Computed values

Task: estimate the r2SCAN result for Ga-substituted InP (F-43m, In-site dopant fraction 6.25%, dopant concentration 1.2×10²¹ cm⁻³) (neutral dopants in a periodic supercell, lattice constants fixed at the undoped r2SCAN+rVV10 values, without SOC) (remark: the same calculation in HSE06 missed its lab check).
Answer: computed change in the band gap on doping (between the host-like band edges) -0.040 eV

Task: estimate the TASK on r²SCAN geometries result for InAlP2 (P-4m2) doped with germanium to 6.8×10²⁰ cm⁻³ (6.25% of the indium sites) (ordered alloy supercell, periodic charge-neutral doping, pristine r2SCAN lattice constants, SOC not included) (remark: not checked against measurements; other states lie between the host-like edges; the band edge that is followed isn't the host's outermost in this method).
Answer: computed change in the band gap on doping (between the host-like band edges) -0.034 eV

Task: estimate the r2SCAN result for α-phase Ga2O3 (space group R-3c) with 3.12% of the Ga atoms replaced by In (1.3×10²¹ cm⁻³) (periodically repeated neutral dopants, lattice constants fixed at the undoped r2SCAN values, no SOC) (remark: the same calculation in HSE06 missed its lab check).
Answer: computed change in the band gap on doping (between the host-like band edges) 0.009 eV

Task: estimate the TASK on r²SCAN geometries result for GaAlAs2 (P-4m2) doped with silicon to 6.8×10²⁰ cm⁻³ (3.12% of the arsenic sites) (ordered alloy supercell, periodic charge-neutral doping, pristine r2SCAN lattice constants, SOC not included) (remark: the same calculation in HSE06 missed its lab check).
Answer: computed change in the band gap on doping (between the host-like band edges) -0.073 eV

Task: estimate the TASK on r²SCAN geometries result for ZnS in the cubic F-43m structure with 3.12% of the S atoms replaced by Cl (8.0×10²⁰ cm⁻³) (periodically repeated neutral dopants, lattice constants fixed at the undoped r2SCAN values, no SOC) (remark: the same calculation in HSE06 missed its lab check).
Answer: computed change in the band gap on doping (between the host-like band edges) -0.060 eV

Task: estimate the LAK on r²SCAN geometries result for GaSb:Y (F-43m, N_Y = 5.5×10²⁰ cm⁻³, 3.12% of Ga sites) (dopants neutral and periodically arranged, cell fixed at undoped r2SCAN+rVV10, Wyckoff site symmetry 3m, no SOC) (remark: the same calculation in HSE06 missed its lab check; another form is close in energy, and other methods may prefer it).
Answer: computed change in the band gap on doping (between the host-like band edges) -0.046 eV

Task: estimate the LAK on r²SCAN geometries result for Sc-substituted GaAs (F-43m, Ga-site dopant fraction 6.25%, dopant concentration 1.4×10²¹ cm⁻³) (periodically repeated neutral dopants, lattice constants fixed at the undoped r2SCAN values, no SOC) (remark: the same calculation in HSE06 missed its lab check).
Answer: computed change in the band gap on doping (between the host-like band edges) 0.269 eV

Q: What does TASK on r²SCAN+rVV10 geometries give for HfS2(P-3m1):Cl_S 5.56%, 1.7×10²¹ cm⁻³ (ordered uncharged dopants in a bulk layered crystal, r2SCAN+rVV10-optimized lattice of the undoped material, spin-orbit effects ignored) (remark: the same calculation in HSE06 missed its lab check)?
A: The computed change in the band gap on doping (between the host-like band edges) is 0.104 eV.

Task: estimate the LAK on r²SCAN geometries result for Li-substituted ZnSe (F-43m, Zn-site dopant fraction 6.25%, dopant concentration 1.4×10²¹ cm⁻³) (periodically repeated neutral dopants, lattice constants fixed at the undoped r2SCAN values, no SOC) (remark: the same calculation in HSE06 missed its lab check).
Answer: computed change in the band gap on doping (between the host-like band edges) 0.128 eV

Task: estimate the r2SCAN result for Cl-doped wurtzite CdS (P6₃mc) with Cl on 2.78% of the S sites (5.5×10²⁰ cm⁻³) (neutral dopants in a periodic supercell, lattice constants fixed at the undoped r2SCAN+rVV10 values, without SOC) (remark: the same calculation in HSE06 missed its lab check).
Answer: computed change in the band gap on doping (between the host-like band edges) -0.034 eV

Task: estimate the TASK on r²SCAN geometries result for Cd-substituted AlSb (F-43m, Al-site dopant fraction 6.25%, dopant concentration 1.1×10²¹ cm⁻³) (neutral dopants in a periodic supercell, lattice constants fixed at the undoped r2SCAN+rVV10 values, without SOC) (remark: the same calculation in HSE06 missed its lab check).
Answer: computed change in the band gap on doping (between the host-like band edges) -0.091 eV

Q: What does TASK on r²SCAN geometries give for Zn2SnO4 (P4122) with Mo on 6.25% of the Sn sites (7.7×10²⁰ cm⁻³) (periodic array of neutral dopants, at the undoped r2SCAN lattice, no spin-orbit coupling) (remark: not checked against measurements; other states lie between the host-like edges)?
A: The computed change in the band gap on doping (between the host-like band edges) is 0.088 eV.

Task: estimate the TASK on r²SCAN geometries result for GaAs:Ca (F-43m, N_Ca = 3.4×10²⁰ cm⁻³, 1.56% of Ga sites) (periodically repeated neutral dopants, lattice constants fixed at the undoped r2SCAN values, no SOC) (remark: the same calculation in HSE06 missed its lab check).
Answer: computed change in the band gap on doping (between the host-like band edges) -0.023 eV

Q: What does r2SCAN give for Mg-substituted AlAs (F-43m, Al-site dopant fraction 6.25%, dopant concentration 1.4×10²¹ cm⁻³) (periodically repeated neutral dopants, lattice constants fixed at the undoped r2SCAN values, no SOC) (remark: the same calculation in HSE06 missed its lab check)?
A: The computed change in the band gap on doping (between the host-like band edges) is -0.018 eV.